DFT results

r2SCAN meta-GGA gives WCo7 [Fm-3m, #225] a heat of formation of 0.15 eV/atom.